Calculated properties

When MoOs3 (space group P63/mmc, #194) is calculated with DFT-r2SCAN, the Im ε_inter at ħω = 0.5 eV is 84, the Im ε_inter at ħω = 0.75 eV is 50, the Im ε_inter at ħω = 1 eV is 41, the Im ε_inter at ħω = 1.25 eV is 32, the Im ε_inter at ħω = 1.5 eV is 22 and the Im ε_inter at ħω = 2 eV is 20.

We ran r2SCAN+rVV10 on Cs2Se3Tl2 (space group C2/m, #12) and found that its electron effective mass me* along the b direction is 0.29 m0, its effective electron mass at 16° to the a* axis is 0.47 m0 and its electron mass 16° off the c-axis is 1.9 m0.

We ran DFT-r2SCAN on AgPd2Sc4Zn (space group R-3m, #166) and found that its Im ε_inter at ħω = 3 eV is 7.7 and its Im ε_inter at ħω = 5 eV is 9.1.

When GeLi2Se4Zn (space group Pc, #7) is calculated with DFT-r2SCAN, the effective mass of electrons is 0.84 m0.

We ran r2SCAN+U on Cl5NpRb (space group C2/c, #15) and found that its first-neighbor distance r(Np–Cl) is 2.55 angstrom and its first-neighbor distance r(Rb–Cl) is 3.30 angstrom.

We ran r2SCAN+rVV10 on NSbSr2Zn (space group P21/m, #11) and found that its hole effective mass along b is 0.095 m0, its hole effective mass at 5° from the c axis is 0.88 m0 and its hole effective mass at 5° from the a* axis is 1.5 m0.

When C3Cl5Gd6 (space group C2/m, #12) is calculated with DFT-r2SCAN, the elastic constant C46 is -5.0 GPa.

We ran r2SCAN+rVV10 on Y8Te3Se3S (space group R-3m) and found that its Vzz(Te) is 3.23 ×10²¹ V/m², its asymmetry parameter of the electric field gradient at Te is 0.76, its Vzz(Se) is -1.43 ×10²¹ V/m², its asymmetry parameter of the electric field gradient at Se is 0.45, its Vzz(S) is -0.81 ×10²¹ V/m² and its asymmetry parameter of the electric field gradient at S is 0.00.